Calculated properties

Task: estimate the DFT-PBE result for cubic cesium chloride (CsCl) (space group F$\bar{4}$3m).
Answer: energy relative to the CsCl-type phase 37.62 meV per atom

Task: estimate the PET-OMAD-S (machine-learned potential) result for RuSi (space group P63/mmc).
Answer: energy relative to the CsCl-type phase 302.0 meV per atom